## KTbCr₂O₈ in No. 19
DFT-r2SCAN results
maximum electromechanical coupling coefficient k_t²: 0.2 %
maximum longitudinal piezoelectric coefficient d_33: 2.6 pC/N
largest e_33 over all crystal orientations: 0.13 C m⁻²
maximum effective transverse piezoelectric coefficient e31,f: 0.35 C m⁻²
largest g_33 over all crystal orientations: 28.5 mV m/N
(e31,f²/ε)_max: 1.5 GPa